First-principles data

- triclinic AgCu2O4 [No. 2]: GGA-PBEsol lattice constant a 4.098 Å, lattice constant b 4.119 Å, lattice constant c 5.235 Å
- orthorhombic Pb5Sn3S4Se4 [No. 25]: r²SCAN lattice constant a 6.020 Å, lattice constant b 6.033 Å, lattice constant c 12.17 Å
- LaRuSn3 [I4mm]: r²SCAN lattice constant a 4.766 Å, lattice constant c 11.08 Å, density 7.869 g/cm³, mean distance to the nearest neighbour 2.729 Å, shortest distance between two atoms 2.513 Å
- orthorhombic Ni13Al3 [No. 38], point defect Pb_Al (next to 2 Al and 10 Ni), 1/6 substitution: GGA-PBEsol lattice constant a 5.101 Å, lattice constant b 8.082 Å, lattice constant c 8.652 Å, mean distance from the doped site to its 12 nearest neighbours 2.619 Å, change in volume per atom 2.865 %